Simulation summary

With r2SCAN, we obtain for Sn2Ca5N6 (C2/m) a 5s-projected electron count per Sn site in the occupied bands of 1.0, a tin 5s band centre (filled states only, valence band top at zero) of -7.96 eV, a 5p-projected electron count per Sn site in the occupied bands of 1.3, a tin 5p band centre (filled states only, valence band top at zero) of -2.77 eV, a 2p-projected electron count per N site in the occupied bands of 4.6 and a nitrogen 2p band centre (filled states only, valence band top at zero) of -1.40 eV.